{"compound": "Cs8(NO2)(N3)7", "space_group": "No. 25", "method": "r²SCAN", "compression modulus [GPa]": 18}
{"compound": "strontium tin selenide Sr2SnSe5", "space_group": "No. 18", "method": "r²SCAN+rVV10", "compression modulus [GPa]": 40}
{"compound": "ordered Ba0.25Ca0.75TeO4", "space_group": "No. 3", "method": "r²SCAN", "compression modulus [GPa]": 86}
{"compound": "TiAg2Al5", "space_group": "P4/nmm", "method": "r²SCAN", "compression modulus [GPa]": 112}